compound	space group	theory	elastic constant C44 [GPa]	polycrystalline Poisson's ratio ν (Hill average)	longitudinal wave velocity of the polycrystalline aggregate [km s⁻¹]	isotropic aggregate V_S [km s⁻¹]	Debye temperature Θ_D from the average sound velocity [K]
tetragonal Ir₃InAl₂	P4/mmm	PET-OMat-S (machine-learned potential)	71.30	0.314	4.755	2.478	335.4